Computed values

## gaseous RhOI⁺, quartet, cation of: iodooxorhodium
B2GP-PLYP-D3(BJ)//ωB97X-D3(BJ) results
remark: the doublet is spin-contaminated, so the true gap may differ much; a ground state's spin is unsure
ΔE$_{elec}$ (doublet − quartet): -0.01 eV

## gaseous CoBr⁻, quartet, anion of: cobalt monobromide
ωB97M-V//ωB97X-D3(BJ) results
remark: the doublet is spin-contaminated, so the true gap may differ much; a ground state's spin is unsure
ΔE$_{elec}$ (doublet − quartet): 0.36 eV

## gaseous NbH2, name: niobium dihydride
B2GP-PLYP-D3(BJ)//ωB97X-D3(BJ) results
remark: the doublet is spin-contaminated, so the true gap may differ much
ΔE$_{elec}$ (doublet − quartet): 0.47 eV

## gaseous Mo(MeCp)2⁺, quartet, cation of: bis(methylcyclopentadienyl)molybdenum
ωB97M-V//ωB97X-D3(BJ) results
remark: the doublet is spin-contaminated, so the true gap may differ much
ΔE$_{elec}$ (doublet − quartet): 0.56 eV

## gaseous NiCl2(NMe3)⁺, quartet, in loosely held pieces, cation of: dichloro(trimethylamine)nickel
B2GP-PLYP-D3(BJ)//ωB97X-D3(BJ) results
remark: the doublet is spin-contaminated, so the true gap may differ much
ΔE$_{elec}$ (doublet − quartet): 0.57 eV

## gaseous ZrCpF⁻, quartet, anion of: (cyclopentadienyl)fluorozirconium
r²SCAN-D4//ωB97X-D3(BJ) results
remark: a ground state's spin is unsure
ΔE$_{elec}$ (doublet − quartet): 0.10 eV

## gaseous W(CO)2(NH3)⁺, quartet, cation of: amminedicarbonyltungsten
ωB97M-V//ωB97X-D3(BJ) results
ΔE$_{elec}$ (doublet − quartet): 0.27 eV

## gaseous TaCl2Br⁻, quartet, anion of: bromodichlorotantalum
PBE0-D3(BJ)//ωB97X-D3(BJ) results
ΔE$_{elec}$ (doublet − quartet): 0.35 eV